Calculated properties

Compound, System, Method, Remark, Mean Cl-In ICOHP (added Cl bonded to 2 In) [eV], Mean Cl-In bond order ICOBI (added Cl bonded to 2 In)
"hydroxylated bixbyite In2O3(111), with 3.4 bridging OH per nm², after replacing 1.1 OH per nm² by Cl", 1.78 nm² cell, r2SCAN+rVV10, from a provisional projection, -2.75, 0.38